[PBEsol] Ge3Si3N8 in Imm2, (001) biaxial strain, ε = -1%: E_strained − E_unstrained = 2.783 meV/atom, average in-plane stress (tensile positive) = -4.844 GPa
[PBEsol] TiBaO3 in Pm-3m, at the lattice parameters of PbTiO3: effective mass of electrons = 0.55 mₑ; vs experimental value: TiBaO3 (P4mm): electron mass 6.5 m_e (n-type)
[PET-MAD-S 1.6 (machine-learned potential)] BaSb2 in P21/m, ε = +3% along [010], all other strain components zero: E_strained − E_unstrained = 5.284 meV/atom, uniaxial stress (+ tensile, − compressive) = 1.534 GPa
[PBE] TiHfSi2 in P21/m, (100) biaxial strain, ε = +2%: unit-cell parameter a = 5.095 Å, b lattice parameter = 3.793 Å, unit cell dimension c = 6.896 Å, theoretical density = 7.042 g/cm³, mean nearest-neighbor separation = 2.563 Å, d_min(Si–first shell) = 2.452 Å